crystal	case	functional	remark	result
the aqueous cleavage of the Zn-O bond of Zn(OH)(H2O)2-OIn(OH)2(H2O) (a cluster model of an oxide of In, Ga, Zn or Sn, such as IGZO or ITO) by oxalic acid	3 further explicit waters, etchant at 1 mol/L, a path on which the metal first binds the new group	PBE0-D3(BJ)/SMD//B3LYP-D4	this method missed its lab check; the change with temperature is unreliable; rough, as its top isn't a saddle; the metal has fewer neighbors than in many solids, so may react far more easily than its film; the metal may hold too few waters; ωB97M-V's barriers on metals are below measured ones; forms with a further bridge, which can be much lower, were left out	log10 of the Eyring rate per bond in s⁻¹ (80 °C, 1 mol/L of etchant) 7.3
Si–O bond-breaking reaction between H2O and the organosilicate low-k model compound Si(CH3)2F-OSiH3 in the aqueous phase	microsolvated by 3 additional waters, in pure water, associative channel	LC-ωPBE-D3(BJ)/SMD//B3LYP-D4	this method missed its lab check; the change with temperature is unreliable; a lower path may exist	log10 of the Eyring rate per bond in s⁻¹ (80 °C, in pure water) -4.1; log10 of the Eyring rate per bond in s⁻¹ (160 °C, in pure water) -2.7
the aqueous cleavage of the Si-O bond of SiF3-OSi(OH)2F (a cluster model of SiO2) by HF with H3O⁺	3 further explicit waters, etchant at 1 mol/L, its parts already together, associative path	LC-ωPBE-D3(BJ)/SMD//B3LYP-D4	this method missed its lab check; the change with temperature is unreliable	log10 of the Eyring rate per bond in s⁻¹ (80 °C, 1 mol/L of preassociated etchant) 3.8
aqueous cleavage of the Si-O bond of Si(CH3)3-OSi(OH)3 (a cluster model of a silylated oxide or low-k film) by F⁻	associative pathway, 3 additional explicit waters, etchant concentration 1 mol/L	ωB97M-V/C-PCM//B3LYP-D4	this method missed its lab check; the change with temperature is unreliable	log10 of the Eyring rate per bond in s⁻¹ (80 °C, 1 mol/L of etchant) -1.9
aqueous cleavage of the Ge-Si bond of Ge(OSiH3)3-SiH3 (a cluster model of SiGe under its native oxide) by water	3 additional explicit water molecules, pure water, direct pathway without an adduct	PBE0-D3(BJ)/SMD//B3LYP-D4	this method missed its lab check; the change with temperature is unreliable; ωB97M-V's barriers for Ge and SiGe are far above those from measured etch rates	log10 of the Eyring rate per bond in s⁻¹ (80 °C, in pure water) -14.1; log10 of the Eyring rate per bond in s⁻¹ (160 °C, in pure water) -10.6
Si-Si bond scission by OH⁻(aq) in Si(OSiH3)(SiH3)2-SiH3 (a molecular model of Si under native oxide)	associative pathway, 3 additional explicit waters, etchant concentration 1 mol/L	PBE0-D3(BJ)/SMD//B3LYP-D4	this method missed its lab check; the change with temperature is unreliable; rough, as its top isn't a saddle	log10 of the Eyring rate per bond in s⁻¹ (80 °C, 1 mol/L of etchant) 5.3
bond-cleaving attack of water, assisted by ethylenediamine (en), on the Si–N bond of the Si3N4 cluster model Si(NHSiH3)2(OH)-NHSiH3 in the aqueous phase	associative pathway, 3 additional explicit waters, etchant concentration 1 mol/L	LC-ωPBE-D3(BJ)/SMD//B3LYP-D4	this method missed its lab check; the change with temperature is unreliable; ωB97M-V's Si-N barriers are far below those from measured etch rates	log10 of the Eyring rate per bond in s⁻¹ (80 °C, 1 mol/L of etchant) 1.5
aqueous-phase oxidation by the HO2⁻ anion of the Si–H bond in SiGe modeled as a SiH(GeH3)F–H cluster	3 additional explicit water molecules, 1 M etchant, stepwise oxidation	DLPNO-CCSD(T)/CBS//B3LYP-D4 plus ωB97M-V/SMD solvation	this method missed its lab check; the change with temperature is unreliable	log10 of the Eyring rate per bond in s⁻¹ (80 °C, 1 mol/L of etchant) 4.9
HF-induced splitting of Ge(OH)2F-OGe(OH)3 (GeO2 model cluster) at its Ge–O bond with H3O⁺ as co-reactant under aqueous conditions	microsolvated by 3 additional H2O, c(preassociated etchant) = 1 mol/L, associative path	ωB97M-V/C-PCM//B3LYP-D4	this method missed its lab check; the change with temperature is unreliable	log10 of the Eyring rate per bond in s⁻¹ (80 °C, 1 mol/L of preassociated etchant) 6.2
aqueous wet-etch step in which water breaks the Si-Br bond of the post-halogen-etch silicon model cluster SiH(SiH3)2-Br	microsolvated by 3 additional waters, in pure water, associative channel	LC-ωPBE-D3(BJ)/SMD//B3LYP-D4	this method missed its lab check; the change with temperature is unreliable; rough, as its top isn't a saddle	log10 of the Eyring rate per bond in s⁻¹ (80 °C, in pure water) 8.4; log10 of the Eyring rate per bond in s⁻¹ (160 °C, in pure water) 8.0
aqueous cleavage of the Si-O bond of SiF2-O in the ring SiF2O(SiH2O)2 (a cluster model of strained SiO2) by water (helped by H3PO4)	associative pathway, 3 additional explicit waters, etchant concentration 1 mol/L	LC-ωPBE-D3(BJ)/SMD//B3LYP-D4	this method missed its lab check; the change with temperature is unreliable	log10 of the Eyring rate per bond in s⁻¹ (80 °C, 1 mol/L of etchant) 3.6; log10 of the Eyring rate per bond in s⁻¹ (160 °C, 1 mol/L of etchant) 3.4
aqueous In(OH)F(H2O)-OIn(OH)2(H2O) + HF reaction (In–O cleavage, In2O3 cluster model)	3 additional explicit H₂O, etchant at 1 mol L⁻¹, path starting with binding of the new group at the metal center	r²SCAN-D4/SMD//B3LYP-D4	this method missed its lab check; the change with temperature is unreliable; the metal has fewer neighbors than in many solids, so may react far more easily than its film; the metal may hold too few waters; ωB97M-V's barriers on metals are below measured ones; forms with a further bridge, which can be much lower, were left out	log10 of the Eyring rate per bond in s⁻¹ (80 °C, 1 mol/L of etchant) 6.7